DFT results

Task: estimate the DFT-PBEsol result for the band of the Ge-Si stretch of SiH bonded to two Cl and Ge (one mode per cell) at the reacting site after the step SiH2Cl2(g) → SiHCl2* + H* (at the two atoms of one dimer (bare Ge and bare Ge)) on bare Ge(001)-2×1 (computational cell 2.6 nm² in area) (remark: the product may have lower forms).
Answer: mean length of the stretching bonds 2.367 Å

Q: What does RPBE on r²SCAN geometries give for vacancy-assisted Be migration in NbAl3 intermetallic in No. 139 (occupying the Al lattice site, associated with a missing Al atom) (remark: not checked against measurements)?
A: The solute-vacancy binding energy (positive if they attract) is -0.09 eV.

Q: What does r²SCAN+rVV10//rev-vdW-DF2 give for (CH3)2NNH2(a) → N(CH3)2(a) + NH2(a) on Ir(111) precovered with 7.8 × 10¹⁴ NH/cm² (slab area 1.03 × 10⁻¹⁴ cm² per cell) (remark: the same calculation in rev-vdW-DF2 missed its lab check on clean surfaces' barriers; the layer has a lower arrangement that the search missed)?
A: The activation barrier from the adsorbed reactant is 0.50 eV.

Task: estimate the DFT-r2SCAN result for a Zn atom (bonded to 3 O and 1 H; to 4 O without the defect; 1.62 Å from the defect) at interstitial H (charge -1; as H on metal; nearest metals Zn at 1.6 Å, Zn at 1.6 Å, Ga at 3.0 Å, Zn at 3.5 Å and Zn at 3.6 Å) in amorphous Ga-Zn oxide (Ga:Zn = 1:2) (remark: not checked against measurements; a learned potential made the glass; usually not the lowest form at this charge; includes a lasting rearrangement of the glass; without the cell's charged background, about 0.2 eV higher per unit of positive charge; with the core hole its sign may differ).
Answer: initial-state Zn 1s binding-energy shift (relative to its element's mean in the defect-free film) 0.70 eV and initial-state Zn 1s binding-energy shift (relative to the same atom without the defect) 0.73 eV